Simulation summary

According to HSE06, orthorhombic iron aluminum silicide Fe$_{14}$AlSi (Cmmm, orthorhombic) (remark: doubtful) has a formation energy of -0.09 eV/atom.